## ZrAgZn2 (space group Fm-3m, cubic)
r2SCAN results
intrinsic resistivity at 300 K: 27.9 μΩ cm

## Pt2RhZn (space group Pmm2)
r2SCAN results
intrinsic resistivity at 300 K: 33.5 μΩ cm

## SrLaAg2Sb2 (space group P-3m1, trigonal)
r2SCAN results
intrinsic resistivity at 300 K: 87.7 μΩ cm

## ScCoC2 (space group P4/nmm)
r2SCAN results
intrinsic resistivity at 300 K: 11.4 μΩ cm

## Li2In (space group I4/mmm)
r2SCAN results
intrinsic resistivity at 300 K: 13.5 μΩ cm

## SrPtGa3 (space group I4mm, tetragonal)
PBEsol results
intrinsic resistivity at 300 K: 18.9 μΩ cm

## Ta3Zr2CN4 (space group P3m1, trigonal), at the lattice parameters of Ta3Nb2CN4
r2SCAN results
intrinsic resistivity at 300 K: 42.2 μΩ cm

## Cu3Sn (space group Pm-3m, cubic)
r2SCAN results
intrinsic resistivity at 300 K: 5.7 μΩ cm
experiment: Cu3Sn (phase not stated): resistivity = 8.9 μΩ cm

## IrAl5 (space group I4/mcm, tetragonal)
PBEsol results
intrinsic resistivity at 300 K: 42.1 μΩ cm

## Mg4IrPtSi2 (space group P-6m2)
PBEsol results
intrinsic resistivity at 300 K: 8.4 μΩ cm

## BaPt3Ga2 (space group P6/mmm, hexagonal)
PBEsol results
intrinsic resistivity at 300 K: 12.8 μΩ cm

## hcp aluminum
r2SCAN results
intrinsic resistivity at 300 K: 2.5 μΩ cm
experiment: Al (Fm-3m): resistivity = 2.82 μΩ cm (bulk)

## NbNi2 (space group Cmcm, orthorhombic)
r2SCAN results
intrinsic resistivity at 300 K: 22.2 μΩ cm

## CuZnGe (space group F-43m), on the lattice of AuZnGe
PBEsol results
intrinsic resistivity at 300 K: 15.5 μΩ cm

## BaLaN4 (space group C2)
r2SCAN results
intrinsic resistivity at 300 K: 25.3 μΩ cm

## TaWNb2P4 (space group Fmm2, orthorhombic), at the lattice parameters of TaWMo2P4
r2SCAN results
intrinsic resistivity at 300 K: 16.9 μΩ cm